DFT results

PET-OMAD-S (machine-learned potential) gives ordered Mg₀.₆Zn₀.₄O [#12] (under biaxial strain of -0.8% in the (001) plane) a V/N of 9 Å3/atom.
PET-MAD-S 1.6+D3(BJ) (machine-learned potential) predicts that AlB2N2P [Cm] (-0.5% uniaxial strain along [001]) has a V/N of 13 Å3/atom.